Simulation summary

With r2SCAN-L, we obtain for Cu₂PbSe₂Te (Imm2) (remark: doubtful: it includes the strain energy of another functional's geometry) a ΔE_f of -0.21 eV per atom. Calculations on AgCu₄Ni₃ (P2/m) with mBEEF (remark: doubtful: it includes the strain energy of another functional's geometry) yield a ΔE_f of 0.12 eV per atom. Calculations on Ba2ZnSO6 (R-3m) with PBEsol yield a ΔE_f of -1.98 eV per atom. Calculations on Al₃Cu₂Ni (P4/mmm) with LDA yield a ΔE_f of -0.38 eV per atom. Calculations on Ag₂CoSiTe₄ (I4̄2m) with MACE-MPA-0 (machine-learned potential) yield a ΔE_f of -0.03 eV per atom. With LDA, we obtain for Cu₂La₂Se₅ (P4₂/m) (remark: doubtful: it includes the strain energy of another functional's geometry) a ΔE_f of -1.05 eV per atom. Calculations on Ta2AlC MAX phase (P63/mmc) with N12 yield a ΔE_f of -0.62 eV per atom. Calculations on NiPd₆Sn (P4/mmm) with optPBE-vdW yield a ΔE_f of -0.19 eV per atom. Calculations on BaCrF₆ (R3̄m) (FM) with PBEsol yield a ΔE_f of -3.09 eV per atom. With HSE06, we obtain for Co₂Lu₄Sn₅ (C2/m) (remark: doubtful: it includes the strain energy of another functional's geometry) a ΔE_f of -0.46 eV per atom. Calculations on AuCoSn (I4/mmm) with PBEsol yield a ΔE_f of -0.01 eV per atom. With PET-OMat-S (machine-learned potential), we obtain for Ga₃La₃Ru₂ (C2/m) a ΔE_f of -0.50 eV per atom. With r2SCAN, we obtain for AlAs₃N₃Sb₅ (P3m1) a ΔE_f of 0.31 eV per atom. With vdW-DF2, we obtain for AsHfNi₅ (P4/mmm) a ΔE_f of -0.33 eV per atom. Calculations on Ag₂BiNi₆SbSn₄ (P1) with HSE06 (remark: doubtful: it includes the strain energy of another functional's geometry) yield a ΔE_f of -0.13 eV per atom. With SevenNet-0 (machine-learned potential), we obtain for Cl₃CsGa (Fm3̄m) a ΔE_f of -1.51 eV per atom. With PET-OMat-S (machine-learned potential), we obtain for Co₃Nb₂Sn₂ (R3m) a ΔE_f of -0.17 eV per atom. With WC, we obtain for HgSe₂TeZn₂ (Cm) a ΔE_f of -0.39 eV per atom. With PBEsol, we obtain for S₂Se₄TaTi₂ (Cm) (remark: doubtful: it includes the strain energy of another functional's geometry) a ΔE_f of -1.15 eV per atom. Calculations on YPdAl5 (P4/mmm) with PBEsol yield a ΔE_f of -0.54 eV per atom. Calculations on Cu₃TaSe₄ (copper tantalum selenide) (I4̄2m) with LDA (remark: doubtful: it includes the strain energy of another functional's geometry) yield a ΔE_f of -0.15 eV per atom. Calculations on monoclinic NiCo2Se4 (C2/m) with optB88-vdW (remark: doubtful: it includes the strain energy of another functional's geometry) yield a ΔE_f of -0.20 eV per atom. With PET-OMAD-S (machine-learned potential), we obtain for HfAl12 (Fm-3m) a ΔE_f of 0.68 eV per atom. Calculations on AgAl₃Ba₂Mg₄ (P4̄m2) with r2SCAN yield a ΔE_f of -0.11 eV per atom. With r2SCAN, we obtain for Au₃BaMg₂ (P4/mmm) a ΔE_f of -0.58 eV per atom. With optB88-vdW, we obtain for SSc₂Si (R3̄m) (remark: doubtful: it includes the strain energy of another functional's geometry) a ΔE_f of -1.49 eV per atom. With r2SCAN, we obtain for YScGaN3 (Imm2) a ΔE_f of -1.35 eV per atom. With vdW-DF-C09, we obtain for CoTa (Immm) (remark: doubtful: it includes the strain energy of another functional's geometry) a ΔE_f of -0.20 eV per atom. With HSE06, we obtain for TaLi5Zn4 (P4/mmm) a ΔE_f of 0.04 eV per atom. Calculations on SiTe₂ (silicon ditelluride) (I4/mcm) with r2SCAN-L yield a ΔE_f of 0.41 eV per atom. Calculations on Co₅Ti (F4̄3m) with r2SCAN (remark: doubtful) yield a ΔE_f of -0.11 eV per atom. Calculations on CaGe₂MgP₄ (I4̄) with r2SCAN yield a ΔE_f of -0.46 eV per atom.